DFT results

At the harmonic transition-state theory on optB88-vdW//rev-vdW-DF2 level, Rh(CH2CHCH2)3* → Rh(CH2CHCH2)2(CH2CHCH)* + H* on Rh(211) precovered with 2.2 CH2CHCH2/nm² (supercell area of 1.78 nm²) (remark: the same calculation in rev-vdW-DF2 missed its lab check on clean surfaces' barriers; may be too fast, as any rise to the separated fragments isn't counted) shows a log10 of the forward rate constant in s⁻¹ (200 °C) of 10.8, a log10 of the forward rate constant in s⁻¹ (300 °C) of 11.2, a log10 of the forward rate constant in s⁻¹ (400 °C) of 11.5 and a log10 of the reaction probability per collision from the gas (300 °C, if the layer doesn't block it) of 0.0. At the harmonic transition-state theory on rev-vdW-DF2 level, CH3CCH2(ads) → CH2CCH2(ads) + H(ads) on tetragonal MoSi2(110) (Mo/Si termination) (remark: this method missed its lab check on barriers) shows a log10 of the forward rate constant in s⁻¹ (200 °C) of 11.2, a log10 of the forward rate constant in s⁻¹ (300 °C) of 11.6, a log10 of the forward rate constant in s⁻¹ (400 °C) of 11.8 and a log10 of the backward rate constant in s⁻¹ (300 °C, per site at unit coverages) of 10.3. At the harmonic transition-state theory on optB88-vdW//rev-vdW-DF2 level, the reaction Ru(tmm)(CO)3* → Ru(tmm)(CO)2* + CO* on Ru(10-15) precovered with 8.9 O per nm² (1.69 nm² cell, tmm: trimethylenemethane) (remark: the same calculation in rev-vdW-DF2 missed its lab check on clean surfaces' barriers; the layer rearranges into a higher form than its reference, and a lower one may exist; an adsorbed state may be short-lived; the layer has a lower arrangement that the search missed; the barrier may be far too high, as the path may not begin at the reactant's lowest pose; the search may have missed a lower arrangement of the layer; may be too fast, as any rise to the separated fragments isn't counted) shows a log10 of the forward rate constant in s⁻¹ (200 °C) of 8.4, a log10 of the forward rate constant in s⁻¹ (300 °C) of 9.2 and a log10 of the forward rate constant in s⁻¹ (400 °C) of 9.8. According to harmonic transition-state theory on r2SCAN+rVV10//rev-vdW-DF2, N2O* dissociation into NO* + N* on the Mo(110) surface at an acac coverage of 2.3 nm⁻² (1.75 nm² cell, acac: acetylacetonate) (remark: the same calculation in rev-vdW-DF2 missed its lab check on clean surfaces' barriers; the layer rearranges into a higher form than its reference, and a lower one may exist; an adsorbed state may be short-lived; it may split as it lands; the layer has a lower arrangement that the search missed; the barrier may be too high, as the path starts above the reactants' lowest state) has a log10 of the forward rate constant in s⁻¹ (200 °C) of 4.2, a log10 of the forward rate constant in s⁻¹ (300 °C) of 5.7 and a log10 of the forward rate constant in s⁻¹ (400 °C) of 6.8. At the harmonic transition-state theory on RPBE//rev-vdW-DF2 level, the reaction Si2Cl6* → 2 SiCl3* on Co/Si-terminated CoSi(100) precovered with 1.9 (EtCp) per nm² (supercell area of 1.56 nm²) (remark: the barrier may be far too high, as the top wasn't joined to the reactant; no saddle, as the path falls straight to the products; may be too fast, as any rise to the separated fragments isn't counted; the reactant is unbound in this method, so this means little) shows a log10 of the forward rate constant in s⁻¹ (200 °C) of -4.9, a log10 of the forward rate constant in s⁻¹ (300 °C) of -2.0 and a log10 of the forward rate constant in s⁻¹ (400 °C) of 0.0. At the harmonic transition-state theory on rev-vdW-DF2 level, cleavage of SiH2Cl2* into SiH2Cl* + Cl* on a Mo3Si(110) slab terminated by Si and pre-covered by 3.7 PF3 per nm² (supercell area of 1.35 nm²) (remark: this method missed its lab check on clean surfaces' barriers; the layer rearranges into a higher form than its reference, and a lower one may exist; an adsorbed state may be short-lived) shows a log10 of the forward rate constant in s⁻¹ (200 °C) of 8.8, a log10 of the forward rate constant in s⁻¹ (300 °C) of 9.6 and a log10 of the forward rate constant in s⁻¹ (400 °C) of 10.1. According to harmonic transition-state theory on RPBE//rev-vdW-DF2, the reaction ZrCpCl3* + H* → ZrCpCl2* + HCl* on Si-terminated ZrSi2(021) (axes c < a < b) (remark: the barrier may be too low, as DFT didn't follow the whole path) has a log10 of the forward rate constant in s⁻¹ (200 °C, per site at unit coverages) of -3.6, a log10 of the forward rate constant in s⁻¹ (300 °C, per site at unit coverages) of -0.6, a log10 of the forward rate constant in s⁻¹ (400 °C, per site at unit coverages) of 1.4 and a log10 of the backward rate constant in s⁻¹ (300 °C, per site at unit coverages) of 8.0. At the harmonic transition-state theory on rev-vdW-DF2 level, the surface reaction IrCl(CO)3_ads → IrCl(CO)2_ads + CO_ads on Ir(111) with an Al precoverage of 11.6 × 10¹⁴ atoms/cm² (supercell area of 1.03 nm²) (remark: this method missed its lab check on clean surfaces' barriers; the surface itself rearranges; an adsorbed state may be short-lived; it may split as it lands; the search may have missed a lower arrangement of the layer; the path may rise further; only an estimate, as no saddle converged; may be too fast, as any rise to the separated fragments isn't counted; further bonds break past the saddle) shows a log10 of the forward rate constant in s⁻¹ (200 °C) of -9.6, a log10 of the forward rate constant in s⁻¹ (300 °C) of -5.8 and a log10 of the forward rate constant in s⁻¹ (400 °C) of -3.1.